the reaction RuCl4* → RuCl3* + Cl* on Al-terminated RuAl(100) precovered with 6.5 CH3 per nm², 1.07 nm² cell by harmonic transition-state theory on rev-vdW-DF2 (remark: this method missed its lab check on clean surfaces' barriers; the layer rearranges into a higher form than its reference, and a lower one may exist; may be too fast, as any rise to the separated fragments isn't counted) -> log10 of the forward rate constant in s⁻¹ (200 °C) 9.7, log10 of the forward rate constant in s⁻¹ (300 °C) 10.3, log10 of the forward rate constant in s⁻¹ (400 °C) 10.7, log10 of the reaction probability per collision from the gas (300 °C, if the layer doesn't block it) 0.0